Simulation summary

With transition-state theory on r2SCAN+rVV10, we obtain for the reaction B-O + NH3 → B-NH2 + H-O of one molecule with one B-O bond in B- and P-doped silica glass with B:P:Si = 3:2:14 (simulated as Si$_{28}$B$_6$P$_4$O$_{75}$) (at one 1.35 Å bond picked as typical, with the attacked B bonded to 3 O, and the leaving O to 1 B and 1 Si at an angle of 149° to the bond) (remark: not checked against measurements; the glass is a bond-switching model; other bonds change too; includes the molecule's move from another atom, where it may react more easily; no tunnelling or back reaction) a log10 prefactor (s⁻¹, incl. ZPE term, 25 °C) of 15.7, a log10 of the reaction rate constant k in s⁻¹ at 400 °C, starting from the molecular precursor state beside the bond of 1.1, a log10 prefactor (s⁻¹, incl. ZPE term, 400 °C) of 14.3, a log10 of the reaction rate constant k in s⁻¹ at 900 °C, starting from the molecular precursor state beside the bond of 6.3 and a log10 prefactor (s⁻¹, incl. ZPE term, 900 °C) of 13.9. Calculations on tetragonal (P42/nmc) Hf0.5Zr0.5O2 with Al on 12.5% of the cation sites and compensating vacancies on 3.12% of the O sites (clamped to the polar phase's (111) plane at +2% biaxial strain, in its own lowest orientation, one quasi-random Hf14Zr14Al4O62 cell) with PBEsol (remark: the same calculation in r2SCAN+rVV10 missed its lab check; the tetragonal cell is distorted, and is tetragonal only on average) yield an average clamped static dielectric constant of 29.3, an out-of-plane static dielectric constant (constant strain, fourfold axis ~55° from the surface normal) of 27.3, a lowest eigenvalue of the clamped static dielectric tensor of 21.6, an intermediate principal static κ at fixed strain of 31.9 and a greatest principal value of the static relative permittivity tensor at zero strain change of 34.4. Calculations on the gas-phase reaction OsO → Os + O with a collision-limit estimate on PBE0-D3(BJ) (remark: not checked against measurements; spin-orbit coupling is treated only roughly; a ground state's spin is unsure) yield a log10 k$_∞$ (s⁻¹), upper bound, 200 °C of -38.9, a log10 k$_∞$ (s⁻¹), upper bound, 300 °C of -29.4 and a log10 k$_∞$ (s⁻¹), upper bound, 400 °C of -22.6. Calculations on the Σ41 (540)[001] symmetric tilt grain boundary in fcc Ir with LAK + Landauer transport (remark: the same calculation in r2SCAN missed its lab check) yield an ASR (area-specific resistance) of 0.322 fΩ m², a 1 − T̄ (T̄ = mean electron transmission probability) of 39.1 % and an area-normalized Landauer conductance of 1.215 ×10¹⁵ S/m². With HSE06 on r2SCAN geometries, we obtain for an O atom (bonded to 4 Zn at 1.95 to 2.04 Å) (the higher in coupling of 2 such) in a-InZnO (In:Zn = 1:5) (defect-free, quenched sample 1) (remark: such values missed their lab check; a learned potential made the glass) a nuclear quadrupole coupling constant C_Q of ¹⁷O of 2.90 MHz. Calculations on an O atom (bonded to 3 In; 3.25 Å from the defect) at interstitial H (charge +1; as a hydroxyl; nearest metals Zn at 2.4 Å, Zn at 2.4 Å, In at 2.6 Å, Zn at 2.7 Å and In at 2.9 Å) in a-InGaZnO$_4$ model prepared by cooling at 3 K/ps with r²SCAN (remark: not checked against measurements; a learned potential made the glass; without the cell's charged background, about 0.2 eV higher per unit of positive charge; with the core hole its sign may differ) yield an O 1s XPS binding energy shift (initial-state approximation) referenced to the mean of all O sites in the defect-free film of -0.38 eV and an O 1s binding energy shift in the initial-state approximation, relative to the same atom without the defect of 0.05 eV. Calculations on a suspended (110)-oriented film, 0.91 nm in thickness, of WSi$_2$ (tungsten silicide) [I4/mmm, no. 139] (4 atomic layers, 300 K, current along [1-1-1]) with PBEsol + non-self-consistent spin-orbit coupling on rescaled r2SCAN geometries (remark: not checked against measurements) yield a ballistic conductance per unit width at E − E$_F$ = -0.2 eV of 8.42 G₀/nm, a ballistic conductance per unit width at E − E$_F$ = -0.1 eV of 7.69 G₀/nm, a ballistic conductance per unit width at E − E$_F$ = +0.1 eV of 4.89 G₀/nm and a ballistic conductance per unit width at E − E$_F$ = +0.2 eV of 4.79 G₀/nm. With PBE0-D3(BJ)/SMD//B3LYP-D4 with 12 explicit outer waters, we obtain for the aqueous equilibrium [TaOF3(OH)(H2O)]⁻ + HF ⇌ [TaF4(OH)2]⁻ + H2O (remark: not checked against measurements, and ωB97M-V/SMD's mean absolute error on binding constants is 1.8 log units) a decadic logarithm of K$_{eq}$ at 25 °C of 4.2.